compound  symmetry  method  bare plasma frequency ωpl [eV]  r.m.s. Fermi speed [×10⁵ m/s]  product of resistivity and mean free path [×10⁻¹⁶ Ω m²]  plasma frequency along the direction where it is lowest [eV]  maximum plasma frequency [eV]  electrical resistivity times electron mean free path (ρ·λ) for transport along the best axis [×10⁻¹⁶ Ω m²]
Sc3FeAg  P21/m  r²SCAN  1.92  2.12  33.6  1.49  2.51  24.7